HSE06 on r2SCAN geometries run on In-Ga-Zn oxide (amorphous, 2:1:1 metal atomic ratio), O atom (bonded to 1 In, 1 Ga and 1 Zn; 2.71 Å from the defect) at an O vacancy holding one H (charge +1; as H on metal; the missing O was bonded to 2 Ga and 1 Zn; nearest metals Ga at 1.8 Å, Zn at 1.9 Å, Ga at 2.6 Å, Ga at 2.7 Å and Ga at 3.7 Å) (remark: such values missed their lab check; a learned potential made the glass) finished: quadrupole coupling C_Q of ¹⁷O = 5.38 MHz
r2SCAN-D4//ωB97X-D3(BJ) run on reaction HfCl(OH)3(g) + e⁻ → HfCl(OH)2(g) + OH⁻(g) (remark: not checked against measurements) finished: thermochemical threshold energy at 0 K = 3.95 eV